Calculated properties

At the r2SCAN + spin-orbit coupling level, electrons in Lu2Hf2O7 (C2/m) shows an absolute Seebeck coefficient S(T = 300 K) at doping level N = 1e+18 cm⁻³ of -396 uV/K, an absolute Seebeck coefficient S(T = 300 K) at doping level N = 1e+19 cm⁻³ of -206 uV/K and an absolute Seebeck coefficient S(T = 300 K) at doping level N = 1e+20 cm⁻³ of -64 uV/K.

At the r2SCAN + spin-orbit coupling level, n-type conduction in Tl2CS3 (thallium(I) trithiocarbonate) (C2/c) shows an absolute Seebeck coefficient S(T = 300 K) at doping level N = 1e+18 cm⁻³ of -576 uV/K, an absolute Seebeck coefficient S(T = 300 K) at doping level N = 1e+19 cm⁻³ of -379 uV/K, an absolute Seebeck coefficient S(T = 300 K) at doping level N = 1e+20 cm⁻³ of -193 uV/K and an absolute Seebeck coefficient S(T = 300 K) at doping level N = 1e+21 cm⁻³ of -65 uV/K.

At the r2SCAN + spin-orbit coupling level, n-type conduction in InTeSe3 (P21/m) (remark: The undoped crystal's own electrons and holes change the coefficient by 10 μV/K or more up to 10²⁰ per cm³ at 300 K, up to 10²⁰ at 600 K and up to 10²¹ at 900 K, and the second set's often at heavier doping and lower temperature too. Those values, of which some even have their sign reversed, hang on the overlap, and on giving electrons and holes the same relaxation time. r2SCAN can close a real gap. HSE06 gives these bands no gap) shows an absolute Seebeck coefficient S(T = 300 K) at doping level N = 1e+18 cm⁻³ of 4 uV/K, an absolute Seebeck coefficient S(T = 300 K) at doping level N = 1e+19 cm⁻³ of 3 uV/K, an absolute Seebeck coefficient S(T = 300 K) at doping level N = 1e+20 cm⁻³ of 2 uV/K and an absolute Seebeck coefficient S(T = 300 K) at doping level N = 1e+21 cm⁻³ of -6 uV/K.

At the r2SCAN + spin-orbit coupling level, hole carriers in Ba3Sb2P (P-62m) (remark: The undoped crystal's own electrons and holes change the coefficient by 10 μV/K or more up to 10¹⁹ per cm³ at 600 K and up to 10²⁰ at 900 K, and the second set's often at heavier doping and lower temperature too. Those values, of which some even have their sign reversed, hang on the gap, and on giving electrons and holes the same relaxation time. r2SCAN usually makes a gap too narrow. HSE06 gives these bands a gap of 0.62 eV) shows an absolute Seebeck coefficient S(T = 300 K) at doping level N = 1e+18 cm⁻³ of 442 uV/K, an absolute Seebeck coefficient S(T = 300 K) at doping level N = 1e+19 cm⁻³ of 249 uV/K, an absolute Seebeck coefficient S(T = 300 K) at doping level N = 1e+20 cm⁻³ of 93 uV/K and an absolute Seebeck coefficient S(T = 300 K) at doping level N = 1e+21 cm⁻³ of 21 uV/K.

According to r2SCAN + spin-orbit coupling, n-type conduction in Tl2TiF6 (P-3m1) (remark: The electrons are so heavy that they may hop rather than move in bands, which the calculation assumes) has an absolute Seebeck coefficient S(T = 300 K) at doping level N = 1e+18 cm⁻³ of -852 uV/K, an absolute Seebeck coefficient S(T = 300 K) at doping level N = 1e+19 cm⁻³ of -654 uV/K, an absolute Seebeck coefficient S(T = 300 K) at doping level N = 1e+20 cm⁻³ of -456 uV/K and an absolute Seebeck coefficient S(T = 300 K) at doping level N = 1e+21 cm⁻³ of -263 uV/K.

At the HSE06 + spin-orbit coupling level, n-type conduction in CuScHfS4 (Imma) shows an absolute Seebeck coefficient S(T = 300 K) at doping level N = 1e+18 cm⁻³ of -337 uV/K, an absolute Seebeck coefficient S(T = 300 K) at doping level N = 1e+19 cm⁻³ of -156 uV/K and an absolute Seebeck coefficient S(T = 300 K) at doping level N = 1e+20 cm⁻³ of -47 uV/K.

According to HSE06 + spin-orbit coupling, n-type conduction in Sr3Ga3Ge2NbO14 (P321) has an absolute Seebeck coefficient S(T = 300 K) at doping level N = 1e+18 cm⁻³ of -488 uV/K, an absolute Seebeck coefficient S(T = 300 K) at doping level N = 1e+19 cm⁻³ of -294 uV/K, an absolute Seebeck coefficient S(T = 300 K) at doping level N = 1e+20 cm⁻³ of -134 uV/K and an absolute Seebeck coefficient S(T = 300 K) at doping level N = 1e+21 cm⁻³ of -48 uV/K.

At the HSE06 + spin-orbit coupling level, hole carriers in ordered Cd0.75Zn0.25Te (P-43m) shows an absolute Seebeck coefficient S(T = 300 K) at doping level N = 1e+18 cm⁻³ of 469 uV/K, an absolute Seebeck coefficient S(T = 300 K) at doping level N = 1e+19 cm⁻³ of 274 uV/K, an absolute Seebeck coefficient S(T = 300 K) at doping level N = 1e+20 cm⁻³ of 108 uV/K and an absolute Seebeck coefficient S(T = 300 K) at doping level N = 1e+21 cm⁻³ of 30 uV/K.

According to HSE06 + spin-orbit coupling, holes in Tl2Te3 (C2/c) has an absolute Seebeck coefficient S(T = 300 K) at doping level N = 1e+18 cm⁻³ of 466 uV/K, an absolute Seebeck coefficient S(T = 300 K) at doping level N = 1e+19 cm⁻³ of 274 uV/K, an absolute Seebeck coefficient S(T = 300 K) at doping level N = 1e+20 cm⁻³ of 128 uV/K and an absolute Seebeck coefficient S(T = 300 K) at doping level N = 1e+21 cm⁻³ of 61 uV/K.

According to HSE06 + spin-orbit coupling, n-type conduction in Sr4PdTi3O12 (P-1) has an absolute Seebeck coefficient S(T = 300 K) at doping level N = 1e+18 cm⁻³ of -475 uV/K, an absolute Seebeck coefficient S(T = 300 K) at doping level N = 1e+19 cm⁻³ of -277 uV/K, an absolute Seebeck coefficient S(T = 300 K) at doping level N = 1e+20 cm⁻³ of -88 uV/K and an absolute Seebeck coefficient S(T = 300 K) at doping level N = 1e+21 cm⁻³ of -38 uV/K.

According to r2SCAN + spin-orbit coupling, hole carriers in Ba3Cd2Sb4 (C2/m) (remark: The undoped crystal's own electrons and holes change the coefficient by 10 μV/K or more up to 10²⁰ per cm³ at 300 K, up to 10²⁰ at 600 K and up to 10²¹ at 900 K, and the second set's often at heavier doping and lower temperature too. Those values, of which some even have their sign reversed, hang on the overlap, and on giving electrons and holes the same relaxation time. r2SCAN can close a real gap. HSE06 gives these bands no gap) has an absolute Seebeck coefficient S(T = 300 K) at doping level N = 1e+18 cm⁻³ of -8 uV/K, an absolute Seebeck coefficient S(T = 300 K) at doping level N = 1e+19 cm⁻³ of -6 uV/K, an absolute Seebeck coefficient S(T = 300 K) at doping level N = 1e+20 cm⁻³ of 21 uV/K and an absolute Seebeck coefficient S(T = 300 K) at doping level N = 1e+21 cm⁻³ of 12 uV/K.

At the HSE06 + spin-orbit coupling level, holes in CaBi6O4(PO4)4 (P-1) (remark: The holes are so heavy that they may hop rather than move in bands, which the calculation assumes) shows an absolute Seebeck coefficient S(T = 300 K) at doping level N = 1e+18 cm⁻³ of 721 uV/K, an absolute Seebeck coefficient S(T = 300 K) at doping level N = 1e+19 cm⁻³ of 523 uV/K, an absolute Seebeck coefficient S(T = 300 K) at doping level N = 1e+20 cm⁻³ of 325 uV/K and an absolute Seebeck coefficient S(T = 300 K) at doping level N = 1e+21 cm⁻³ of 128 uV/K.